CH3OH adsorbed on Ru(10-15) precovered with 1.8 PhEt per nm², 1.69 nm² cell, PhEt: ethylbenzene
functional: r2SCAN+rVV10//rev-vdW-DF2
remark: the same calculation in rev-vdW-DF2 missed its lab check on clean surfaces; the clean surface's cell may differ in width
change in adsorption energy from the clean surface (positive if weaker): 0.41 eV

(Y, W) co-doped monoclinic Hf0.5Zr0.5O2 (P21/c) with 12.5% Y and 6.25% W on the cation sites, cell and ions relaxed to zero stress, single Hf13Zr13Y4W2O64 SQS cell
functional: hybrid DFT (HSE06)
remark: not checked against measurements
calculated band gap (counting any defect levels): 3.92 eV

the gas-phase reaction TiF4 → TiF3 + F
functional: a collision-limit estimate on r2SCAN-D4//PBE0-D3(BJ)
remark: not checked against measurements
log10 of an upper bound on the high-pressure rate constant in s⁻¹ (200 °C): -46.5
log10 of an upper bound on the high-pressure rate constant in s⁻¹ (300 °C): -35.3
log10 of an upper bound on the high-pressure rate constant in s⁻¹ (400 °C): -27.4

1,3-CHD_ads → cyclo[CH2CHCHCHCHCH]_ads + H_ads on the (321) facet of Mo, chd: 1,3-cyclohexadiene
functional: rev-vdW-DF2
C-H distance in the transition state (breaking bond): 1.49 Å
magnitude of the transition state's imaginary frequency (rigid slab): 930 cm-1
net Bader charge on the adsorbate in the transition state: -1.04 e
zero-point correction to the forward barrier: -0.18 eV

amorphous SiO2 surface bearing 4.1 OH groups per nm², reaction O-H* + Si2Cl6 → O-Si(SiCl3)Cl2* + HCl, lateral cell area 1.45 nm², under 10 Pa of gas
functional: transition-state theory on rev-vdW-DF2//r2SCAN+rVV10
remark: this method missed its lab check on sticking probabilities; one patch of a glass that a learned potential made; the saddle may be that of another motion; the slab has a lower form
log10 of the net rate per site in s⁻¹, ignoring competing reactions (150 °C): -3.8
log10 of the net rate per site in s⁻¹, ignoring competing reactions (250 °C): -3.4
log10 of the net rate per site in s⁻¹, ignoring competing reactions (350 °C): -3.1
log10 of the net rate per site in s⁻¹, ignoring competing reactions (450 °C): -2.9

cubic strontium titanium trioxide in Pm-3m, In substitutional on Sr, chemical potentials referenced to the elemental phases
functional: r2SCAN with HSE06 band edges
remark: not checked against measurements
formation energy with Fermi level in mid gap: 4.37 eV
most stable charge with Fermi level in mid gap: 1 e

gaseous SbI2, name: antimony diiodide
functional: B2GP-PLYP-D3(BJ)//ωB97X-D3(BJ)
remark: not checked against measurements; a ground state's spin is unsure; probably a little low, as the bonds to iodine come out too short
anion vertical detachment energy: 3.34 eV

formation of cyclo[C(CH)CHCHCHCH]* and H* from cyclo[C(CH2)CHCHCHCH]* on the Rh(111) facet
functional: optB88-vdW//rev-vdW-DF2
remark: not checked against measurements
reaction energy (each species adsorbed separately): 0.59 eV

polar orthorhombic (Pca21) Hf0.5Zr0.5O2 with Sn on 12.5% of the cation sites, stress-free, one quasi-random Hf14Zr14Sn4O64 cell, uniform polarization reversal with the polar and spacer layers swapping roles
functional: DFT (r2SCAN)
remark: the same calculation in r2SCAN+rVV10 missed its lab check; real films switch at far lower fields
intrinsic coercive field from the path's steepest slope (forward): 10.9 MV/cm
intrinsic coercive field from the path's steepest slope (backward): 12.1 MV/cm

Si dangling bond (backed by two O and one Si) with added Cl near the interface of SiO2 on Si(110), 1.4 Å into the a-SiO2 from interface 1
functional: HISS
remark: one site in one model; the site was built around H, so may be tight; a lower structure may be missing; not checked against measurements
passivation reaction energy (negative if exothermic) exchanging atoms with Cl2 molecules (Fermi level at mid-gap of Si): -2.86 eV
passivation reaction energy (negative if exothermic) from HCl, releasing 1/2 H2 (Fermi level at mid-gap of Si): -1.84 eV

amorphous InGaZnO4 (cooled at 270 K/ps), Zn atom (bonded to 4 O; 2.42 Å from the defect) (the higher in coupling of 2 such) at an O vacancy holding two H (charge +2; as one H on metal and a hydroxyl; the missing O was bonded to 2 Ga and 1 Zn; nearest metals Ga at 1.8 Å, Zn at 1.9 Å, Ga at 2.4 Å, In at 2.8 Å and Zn at 3.6 Å)
functional: LAK on r2SCAN geometries
remark: such values missed their lab check; a learned potential made the glass; includes a lasting rearrangement of the glass
quadrupole coupling C_Q of ⁶⁷Zn: 28.8 MHz

cyclo[CH2CH2CH2CH2CH2] adsorbed on Al-terminated θ-CuAl2(001)
functional: optB88-vdW//rev-vdW-DF2
remark: the same calculation in rev-vdW-DF2 missed its lab check on binding energies
harmonic free energy of adsorption at 10 Pa (200 °C): 0.64 eV
harmonic free energy of adsorption at 10 Pa (300 °C): 0.86 eV
harmonic free energy of adsorption at 10 Pa (400 °C): 1.08 eV